DFT results

Crystal & Symmetry & Case & Functional & Remark & Result & measured \\
\hline
FeIrMnGa & F-43m & - & OFR2 & - & DOS near EF (about ±0.4 eV) 0.741 states/eV per atom; spin polarization ratio near the Fermi energy -32.12 %; maximum site-projected spin moment 3.130 Bohr magnetons & - \\
Fe4Rh5Zn & P4/mmm & - & r²SCAN & - & mean atomic volume 13.4 Å3/atom & - \\
NiI3 & R-3 & 2D sheet, 2 layers & DFT-LDA & doubtful: the cells may differ in a second way, such as a distortion that only some of them made, so their differences needn't come from the stated change & DOS near EF (about ±0.2 eV) 0.983 states/eV per atom & - \\
FeB2O4 & C2/c & - & optPBE-vdW & not the ground state & maximum site-projected spin moment 3.605 Bohr magnetons & - \\
TiMn2Al & P4/mmm & - & r²SCAN & doubtful & unit cell dimension a 4.113 Å; lattice parameter c 3.237 Å & - \\
Ti2CoIrRh2 & P2/c & - & GGA-PBEsol & - & formation enthalpy -0.61 eV atom⁻¹ & - \\
antifluorite Mg2C & - & Sn replacing Mg, 1 in 32 & r²SCAN & doubtful: the moment doesn't fit the electron count, so bands are partly filled on this k-mesh & M_tot per cell 0.963 Bohr magnetons; maximum site-projected spin moment 0.010 Bohr magnetons & - \\
(100) AgNbSe3 surface & Cmcm & 3.5 Å film & r²SCAN & - & conduction band minimum below the vacuum level 5.04 eV & - \\
Mo2V2Se7Te & Cm & neutral native vanadium interstitial, 24-atom cell & rVV10 & doubtful: the cells may differ in a second way, such as a distortion that only some of them made, so their differences needn't come from the stated change & DOS near EF (about ±0.4 eV) 0.572 states/eV per atom; spin polarization ratio near the Fermi energy 12.42 %; M_tot per cell 1.524 Bohr magnetons; maximum site-projected spin moment 2.111 Bohr magnetons & - \\
Fe4Zn3 & I4/mmm & - & r²SCAN & doubtful; without LO-TO splitting & ω_max(Γ) 276 1/cm & - \\
(100) HfPdNi surface & I4mm & 8.2 Å film & v2-sregTM & - & workfunction 4.09 eV & - \\
(11-20) Co3NiAl3 surface & R3m & 4.0 Å film & GGA-PBEsol & - & total magnetic moment per atom 0.63 Bohr magnetons per atom & - \\
(10-10) Ir5Pd surface & P-3m1 & 7.0 Å film & PET-OMAD-S (machine-learned potential) & - & E_surf 2.82 J/m^2 & - \\
Pb4Si4Ge5C3 & Imm2 & - & GGA-PBEsol & - & formation enthalpy 0.51 eV atom⁻¹ & - \\
(001) TaNbC2 surface & I41/amd & 11.1 Å film & GGA-PBEsol & - & workfunction 3.76 eV & - \\
Th5Pb4 & P63/mcm & Cd replacing Pb (8-fold site), 1 in 16 & r²SCAN+SOC & - & DOS near EF (about ±0.4 eV) 0.767 states/eV per atom & - \\
Mg6ZnIn2 & P-62m & - & OFR2 & - & DOS near EF (about ±0.4 eV) 0.391 states/eV per atom & - \\
Fe3RuCoNi2 & Amm2 & - & GGA-PBEsol & - & mean atomic volume 11.3 Å3/atom & - \\
Pd2Ga2Al & P-3m1 & - & r²SCAN & - & unit cell dimension a 4.235 Å; lattice parameter c 5.157 Å; ρ 7.862 g cm⁻³; mean nearest-neighbour distance 2.534 Å; mean separation ⟨d⟩ between aluminum and its 6 closest neighbors 2.566 Å & - \\
MnNb2S4Se2 & P3m1 & Hf replacing Nb (site 2 of 2), 1 in 8 & r²SCAN+rVV10 & not the ground state & DOS near EF (about ±0.4 eV) 0.368 states/eV per atom; spin polarization ratio near the Fermi energy 8.09 %; M_tot per cell 11.21 Bohr magnetons; maximum site-projected spin moment 3.412 Bohr magnetons & - \\
BaAu2GaSi & Cmme & Ni substituting for Au (4-fold site), 1 in 12 & r²SCAN+rVV10 & - & substitution energy 0.34 eV & - \\
W2Si & I4/mcm & Ga substituting for Si, 1 in 8 & GGA-PBEsol & - & substitution energy 1.31 eV & - \\
Ga7P2As5 & I-4m2 & Sb replacing As (site 3 of 3), 1 in 10 & DFT-LDA & doubtful: it includes the strain energy of another functional's geometry & substitution energy 0.59 eV & - \\
(100) Sr4Au2N surface & I4/mmm & 7.6 Å film & HISS & - & calculated band gap 0.00 eV & - \\
Ga3AlAs4 & P21 & neutral Ga on the As site (site 4 of 4), 64-atom cell & HSEsol & - & calculated widest band gap in the vicinity of the Fermi level 0.266 eV; calculated energy gap between occupied and unoccupied states 0.266 eV & Ga0.75Al0.25As (alloy, F-43m): band gap 1.81 eV (film, 300 K, direct, reflectivity) \\
CaRhCoP2 & I-4m2 & neutral Co-on-Rh antisite, 25-atom cell, from the pure elements & HSE & doubtful: it includes the strain energy of another functional's geometry & formation energy E_f 1.00 eV & - \\
VPt12Pd3 & P4/mmm & - & PET-OMat-S (machine-learned potential) & - & B0 227 GPa & - \\
PdTe2 & P-3m1 & Pt substituting for Pd, 1 in 9 & r²SCAN & - & DOS near EF (about ±0.4 eV) 0.431 states/eV per atom & - \\
TiPt2Se3Te3 & P3m1 & I substituting for Te (site 1 of 3), 1 in 12 & rVV10 & - & DOS near EF (about ±0.4 eV) 0.540 states/eV per atom; spin polarization ratio near the Fermi energy 25.36 %; M_tot per cell 1.565 Bohr magnetons & - \\
Hf4ZrC2N3 & I4mm & - & HSE & - & DOS near EF (about ±0.4 eV) 0.211 states/eV per atom & - \\
Heusler Rh2CuSn & Fm-3m & Pt substituting for Rh, 1 in 16 & r²SCAN & - & DOS near EF (about ±0.4 eV) 0.375 states/eV per atom & - \\
(001) FeB-type HfSi surface & Pnma & 7.8 Å film & rev-vdW-DF2 & - & DOS near EF (about ±0.2 eV) 0.776 states/eV per atom & - \\